DFT results

Crystal	Case	Functional	Remark	Result
amorphous form of InGaZnO4	Ga atom (neighbours O at 1.83, 1.87, 1.88 and 1.88 Å; nearest metal Ga at 2.92 Å; 4.43 Å from the defect) at an O vacancy (charge +1; the missing O was bonded to 2 In and 1 Zn; nearest metals In at 1.9 Å, In at 1.9 Å, Zn at 2.9 Å, Zn at 3.4 Å and Ga at 3.6 Å)	LAK on r2SCAN geometries	a learned potential made the glass; this form is never the stable one in HSE06	N_s↑ − N_s↓ in the atom's PAW sphere 0.001 electrons; atomic p spin population (PAW sphere) 0.002 electrons; net spin of d character in the atom's projector augmented-wave sphere 0.002 electrons
amorphous Ga-Zn-O with Ga:Zn = 1:2	Zn atom (neighbours O at 1.90, 1.94 and 2.11 Å; nearest metal Ga at 2.61 Å; 5.11 Å from the defect) at an O vacancy holding one H (charge 0; as H on metal; the missing O was bonded to 1 Ga and 2 Zn; nearest metals Zn at 1.4 Å, Zn at 2.0 Å, Ga at 2.6 Å, Ga at 3.2 Å and Zn at 3.5 Å)	LAK on r2SCAN geometries	a learned potential made the glass; this form is never the stable one in HSE06	N_s↑ − N_s↓ in the atom's PAW sphere 0.052 electrons; atomic p spin population (PAW sphere) 0.061 electrons; net spin of d character in the atom's projector augmented-wave sphere 0.015 electrons
a-In–Ga–Zn–O with cation ratio In:Ga:Zn = 5:1:6	Zn atom (neighbours O at 1.96, 1.97, 2.14, 2.14 and 2.15 Å; nearest metal Zn at 2.85 Å; 4.08 Å from the defect) at interstitial H (charge 0; as H on metal; nearest metals Zn at 1.7 Å, Zn at 1.7 Å, In at 3.0 Å, Ga at 3.3 Å and Zn at 3.7 Å)	HSE06 on r2SCAN geometries	a learned potential made the glass; the structure isn't a minimum in HSE06; this form is never the stable one in HSE06	N_s↑ − N_s↓ in the atom's PAW sphere -0.003 electrons; atomic p spin population (PAW sphere) 0.000 electrons; net spin of d character in the atom's projector augmented-wave sphere 0.007 electrons
a-In–Ga–Zn–O with cation ratio In:Ga:Zn = 1:3:2	Zn atom (neighbours O at 1.97, 1.97 and 2.07 Å; nearest metal Ga at 2.79 Å; 1.37 Å from the defect) at an O vacancy (charge +1; the missing O was bonded to 1 Ga and 3 Zn; nearest metals Zn at 1.4 Å, Ga at 1.6 Å, Ga at 3.2 Å, Zn at 3.2 Å and Ga at 3.6 Å)	HSE06 on r2SCAN geometries	a learned potential made the glass; this form is never the stable one in HSE06	N_s↑ − N_s↓ in the atom's PAW sphere 0.078 electrons; atomic p spin population (PAW sphere) 0.066 electrons; net spin of d character in the atom's projector augmented-wave sphere 0.005 electrons
a-In–Ga–Zn–O with cation ratio In:Ga:Zn = 3:1:1	In atom (neighbours O at 2.10, 2.12, 2.28 and 2.30 Å; nearest metal Ga at 3.22 Å; 2.1 Å from the defect) with the most spin in its sphere at an O vacancy (charge +1; the missing O was bonded to 4 In; nearest metals In at 2.1 Å, In at 2.2 Å, In at 2.6 Å, In at 2.6 Å and In at 3.7 Å)	HSE06 on r2SCAN geometries	a learned potential made the glass; the structure isn't a minimum in HSE06; it may ionize in a larger cell; this form is never the stable one in HSE06	N_s↑ − N_s↓ in the atom's PAW sphere 0.091 electrons; atomic p spin population (PAW sphere) 0.045 electrons; net spin of d character in the atom's projector augmented-wave sphere 0.010 electrons
amorphous In-Zn oxide (In:Zn = 1:5)	Zn atom (neighbours O at 1.93, 1.93 and 2.02 Å; nearest metal Zn at 2.74 Å; 1.94 Å from the defect) at an O vacancy (charge +1; the missing O was bonded to 4 Zn; nearest metals Zn at 1.9 Å, Zn at 1.9 Å, Zn at 2.0 Å, Zn at 2.1 Å and Zn at 3.5 Å)	HSE06 on r2SCAN geometries	a learned potential made the glass; it may ionize in a larger cell; this form is never the stable one in HSE06	N_s↑ − N_s↓ in the atom's PAW sphere 0.036 electrons; atomic p spin population (PAW sphere) 0.042 electrons; net spin of d character in the atom's projector augmented-wave sphere 0.007 electrons
a-In–Ga–Zn–O with cation ratio In:Ga:Zn = 2:1:1	O atom (neighbours In at 2.09 Å (which has 6 O), In at 2.12 Å (4 O), In at 2.16 Å (5 O); 3.0 Å from the defect) at an O vacancy (charge +1; the missing O was bonded to 2 In and 1 Ga; nearest metals Ga at 1.8 Å, In at 2.1 Å, In at 2.4 Å, In at 2.8 Å and Ga at 3.4 Å)	LAK on r2SCAN geometries	a learned potential made the glass; this form is never the stable one in HSE06	N_s↑ − N_s↓ in the atom's PAW sphere 0.005 electrons; atomic p spin population (PAW sphere) 0.061 electrons
amorphous Ga-Zn-O with Ga:Zn = 1:5	O atom (neighbours Zn at 1.92 Å (which has 3 O), Zn at 1.94 Å (4 O), Zn at 2.00 Å (4 O), Zn at 2.15 Å (5 O); 3.61 Å from the defect) at an O vacancy (charge +1; the missing O was bonded to 5 Zn; nearest metals Zn at 2.2 Å, Zn at 2.2 Å, Zn at 2.3 Å, Zn at 2.4 Å and Zn at 2.7 Å)	r2SCAN	a learned potential made the glass; it may ionize in a larger cell; this form is never the stable one in HSE06	N_s↑ − N_s↓ in the atom's PAW sphere 0.004 electrons; atomic p spin population (PAW sphere) 0.048 electrons
amorphous In-Ga-O with In:Ga = 1:1	Ga atom (neighbours O at 1.84, 1.86, 1.88 and 1.91 Å; nearest metal Ga at 3.17 Å; 4.32 Å from the defect) at an O vacancy (charge +1; the missing O was bonded to 2 In and 1 Ga; nearest metals In at 1.9 Å, In at 2.0 Å, Ga at 2.3 Å, Ga at 3.6 Å and Ga at 3.6 Å)	HSE06 on r2SCAN geometries	a learned potential made the glass; this form is never the stable one in HSE06	N_s↑ − N_s↓ in the atom's PAW sphere 0.005 electrons; atomic p spin population (PAW sphere) 0.005 electrons; net spin of d character in the atom's projector augmented-wave sphere 0.001 electrons
amorphous In-Ga-Zn oxide (In:Ga:Zn = 5:1:3)	Zn atom (neighbours O at 2.02, 2.03, 2.10, 2.16 and 2.42 Å; H at 1.74 Å; nearest metal Zn at 2.98 Å; 1.74 Å from the defect) at interstitial H (charge 0; as H on metal; nearest metals Zn at 1.7 Å, In at 2.7 Å, In at 2.9 Å, Zn at 2.9 Å and In at 3.5 Å)	HSE06 on r2SCAN geometries	a learned potential made the glass; the structure isn't a minimum in HSE06; this form is never the stable one in HSE06	N_s↑ − N_s↓ in the atom's PAW sphere 0.002 electrons; atomic p spin population (PAW sphere) 0.019 electrons; net spin of d character in the atom's projector augmented-wave sphere 0.058 electrons
amorphous In-Ga-O with In:Ga = 1:5	In atom (neighbours O at 2.09, 2.10, 2.18, 2.26 and 2.28 Å; nearest metal Ga at 2.92 Å; 2.17 Å from the defect) at an O vacancy (charge +1; the missing O was bonded to 1 In and 2 Ga; nearest metals Ga at 1.9 Å, In at 2.2 Å, Ga at 2.4 Å, Ga at 3.4 Å and Ga at 3.7 Å)	LAK on r2SCAN geometries	a learned potential made the glass; this form is never the stable one in HSE06	N_s↑ − N_s↓ in the atom's PAW sphere 0.024 electrons; atomic p spin population (PAW sphere) 0.021 electrons; net spin of d character in the atom's projector augmented-wave sphere 0.006 electrons
a-In–Ga–Zn–O with cation ratio In:Ga:Zn = 2:3:1	In atom (neighbours O at 2.01, 2.02, 2.11 and 2.16 Å; nearest metal Ga at 3.34 Å; 4.11 Å from the defect) at an O vacancy (charge +1; the missing O was bonded to 1 In and 2 Ga; nearest metals Ga at 1.7 Å, In at 2.1 Å, Ga at 2.3 Å, Ga at 3.2 Å and Ga at 3.7 Å)	LAK on r2SCAN geometries	a learned potential made the glass; this form is never the stable one in HSE06	N_s↑ − N_s↓ in the atom's PAW sphere 0.002 electrons; atomic p spin population (PAW sphere) 0.001 electrons; net spin of d character in the atom's projector augmented-wave sphere 0.000 electrons